Simulation summary

Co4HfTiSi4 in Cmmm was studied in PBEsol, where its near-Fermi-level density of states (DOS, window half-width ≈ 0.2 eV) equals 0.523 states/eV per atom, its Hill-averaged shear modulus GH equals 108.3 GPa, its modulus of elasticity (Hill average) equals 275.5 GPa, its VRH Poisson's ratio equals 0.271, its speed of sound (longitudinal, polycrystalline) equals 6.788 km s⁻¹ and its vt (polycrystal) equals 3.803 km s⁻¹. Within rev-vdW-DF2, Cd3SnS2Se2 in Cmmm is found to have a near-Fermi-level density of states (DOS, window half-width ≈ 0.2 eV) of 0.141 states/eV per atom, a Hill-averaged shear modulus GH of 29.30 GPa, a modulus of elasticity (Hill average) of 76.08 GPa, a VRH Poisson's ratio of 0.298, a speed of sound (longitudinal, polycrystalline) of 4.111 km s⁻¹ and a vt (polycrystal) of 2.205 km s⁻¹. Ir2PtNiAl2 in P4mm was studied in WC, where its near-Fermi-level density of states (DOS, window half-width ≈ 0.2 eV) equals 0.755 states/eV per atom. AgAl7 intermetallic in Cmmm, no. 65 (cell parameters taken from CuAl7) was studied in HSE06, where its near-Fermi-level density of states (DOS, window half-width ≈ 0.2 eV) equals 0.279 states/eV per atom. Within rev-vdW-DF2, TiTaAl in P63/mmc is found to have a near-Fermi-level density of states (DOS, window half-width ≈ 0.2 eV) of 0.415 states/eV per atom. ZrTiSi (zirconium titanium silicide) in I4/mmm, no. 139 was studied in LDA, where its near-Fermi-level density of states (DOS, window half-width ≈ 0.2 eV) equals 0.828 states/eV per atom. Within PBEsol+D3(BJ), ordered AgGaS0.5Te1.5 in P3m1, no. 156 is found to have a near-Fermi-level density of states (DOS, window half-width ≈ 0.2 eV) of 0.739 states/eV per atom. Within r2SCAN+rVV10, Ta2Se (tantalum selenide) in P4/nmm, no. 129 (under uniaxial strain of -1.6% in the [110] direction) is found to have a near-Fermi-level density of states (DOS, window half-width ≈ 0.2 eV) of 0.615 states/eV per atom. Within r2SCAN+D3(BJ)-ATM, Hf3C2F in P-3m1 is found to have a near-Fermi-level density of states (DOS, window half-width ≈ 0.2 eV) of 0.289 states/eV per atom. NbPdSi (niobium palladium silicide) in P-62m, no. 189 was studied in r2SCAN+rVV10, where its near-Fermi-level density of states (DOS, window half-width ≈ 0.2 eV) equals 0.808 states/eV per atom. Within LDA, ordered Ga0.5In0.5As0.25Sb0.75 in R3m, no. 160 is found to have a near-Fermi-level density of states (DOS, window half-width ≈ 0.2 eV) of 0.077 states/eV per atom. Zr3S4Te2 in P-3m1 (at 6 GPa) was studied in r2SCAN+rVV10, where its near-Fermi-level density of states (DOS, window half-width ≈ 0.2 eV) equals 0.232 states/eV per atom. Hf2ZrNbN4 (hafnium zirconium niobium nitride) in P4mm, no. 99 was studied in v2-sregTM, where its near-Fermi-level density of states (DOS, window half-width ≈ 0.2 eV) equals 0.350 states/eV per atom. Within r2SCAN+rVV10, CoGa2 intermetallic in P4/mmm, no. 123 is found to have a near-Fermi-level density of states (DOS, window half-width ≈ 0.2 eV) of 0.503 states/eV per atom, an avg. Fermi velocity vF of 5.612 10⁵ m/s, a Drude plasma energy ħω_p averaged over directions of 5.989 eV, a Drude plasma frequency for light polarized in the basal plane of 6.486 eV, an ωp ∥ c of 4.844 eV and an orientationally averaged ρλ figure of merit of 9.255 10⁻¹⁶ Ω m². MnAl (manganese aluminum) in Pm-3m, no. 221 (biaxially strained by -1.6% in the (110) plane) was studied in r2SCAN, where its near-Fermi-level density of states (DOS, window half-width ≈ 0.2 eV) equals 0.523 states/eV per atom, its avg. Fermi velocity vF equals 5.449 10⁵ m/s, its spin polarisation of the electronic states near the Fermi level equals -38.44 %, its max. atomic spin moment ms equals 3.306 Bohr magnetons and its direction-averaged in-plane stress σip (positive for tension) equals -3.737 GPa. In the lab, unstrained MnAl (τ, P4/mmm) shows an ordered moment of 1.94 μB (for Mn). Within r2SCAN, Hf3C2N in P-3m1 (+1.8% shear strain between [0001] and [1-100]) is found to have a near-Fermi-level density of states (DOS, window half-width ≈ 0.2 eV) of 0.148 states/eV per atom, an energy relative to the unstrained structure of 2.443 meV per atom and a stress in shear of 3.635 GPa. Within HSE06, Sc2HfO (scandium hafnium oxide) in Cmmm, no. 65 is found to have a near-Fermi-level density of states (DOS, window half-width ≈ 0.2 eV) of 0.493 states/eV per atom and an avg. Fermi velocity vF of 4.704 10⁵ m/s. Within TASK, CdGeAs2 (cadmium germanium diarsenide) in P-4m2, no. 115 is found to have a near-Fermi-level density of states (DOS, window half-width ≈ 0.2 eV) of 0.051 states/eV per atom. BaMgCu intermetallic in P4/nmm, no. 129 was studied in HSE06, where its near-Fermi-level density of states (DOS, window half-width ≈ 0.2 eV) equals 0.769 states/eV per atom. Within HSE06, Rh2Al3 intermetallic in P-3m1, no. 164 (cell parameters taken from Pt2Al3) is found to have a near-Fermi-level density of states (DOS, window half-width ≈ 0.2 eV) of 0.493 states/eV per atom. Within PBEsol, La2CuAgGe2 (lanthanum copper silver germanide) in P-6m2, no. 187 is found to have a near-Fermi-level density of states (DOS, window half-width ≈ 0.2 eV) of 0.309 states/eV per atom, a Hill-averaged shear modulus GH of 47.41 GPa, a modulus of elasticity (Hill average) of 119.3 GPa, a stiffness matrix element C11 of 169.3 GPa, a stiffness matrix element C12 of 60.57 GPa and a stiffness matrix element C13 of 51.88 GPa. PtAu intermetallic in P63/mmc, no. 194 was studied in r2SCAN, where its near-Fermi-level density of states (DOS, window half-width ≈ 0.2 eV) equals 0.504 states/eV per atom, its avg. Fermi velocity vF equals 7.306 10⁵ m/s, its Drude plasma energy ħω_p averaged over directions equals 6.853 eV, its Drude plasma frequency for light polarized in the basal plane equals 7.292 eV, its ωp ∥ c equals 5.878 eV and its orientationally averaged ρλ figure of merit equals 8.600 10⁻¹⁶ Ω m². Sr2SnPbSi (strontium tin lead silicide) in Pm, no. 6 was studied in WC, where its near-Fermi-level density of states (DOS, window half-width ≈ 0.2 eV) equals 0.414 states/eV per atom. BaCu3Si (barium copper silicide) in R3m, no. 160 was studied in PBEsol, where its near-Fermi-level density of states (DOS, window half-width ≈ 0.2 eV) equals 0.314 states/eV per atom.